HSE06 + transition-state theory with a kT/h prefactor gives a Si dangling bond with two C back-bonds and one N back-bond near the nitridated SiO2/4H-SiC(11-20) interface (0.6 Å into the 4H-SiC from interface 1, total charge 0, reaction: Si-F + H2O → Si-OH + HF) (remark: one path at one site in one model; an end point may not be fully relaxed; more than one step, with one saddle converged; not checked against measurements) a log10 k_r (s⁻¹, ZPE-corrected, T = 125 °C) of 9.0 and a log10 k_r (s⁻¹, ZPE-corrected, T = 400 °C) of 10.8.

HISS + transition-state theory with a kT/h prefactor gives V_O near the interface of SiO2 on Si0.75Ge0.25(001), Si0.75Ge0.25 lattice-matched in plane to Si (0.9 Å into the Si0.75Ge0.25 from interface 1, total charge 0, reaction: Si-Si + HF → Si-F + H-Si) (remark: one path at one site in one model; not checked against measurements) a log10 k_r (s⁻¹, ZPE-corrected, T = 125 °C) of -20.7 and a log10 k_r (s⁻¹, ZPE-corrected, T = 400 °C) of -6.7.

HSE06 + transition-state theory with a kT/h prefactor gives a Si dangling bond (backed by three Si, a centre of the Pb family) near the interface of SiO2 on Si(110) (0.7 Å into the Si from interface 2, total charge 0, reaction: Si• + H2O → Si-OH + H) (remark: one path at one site in one model; the bonds that change differ from those named; the released atom ends up bonded, not free; the products have a lower arrangement; not checked against measurements) a log10 k_r (s⁻¹, ZPE-corrected, T = 125 °C) of 6.8 and a log10 k_r (s⁻¹, ZPE-corrected, T = 400 °C) of 9.5.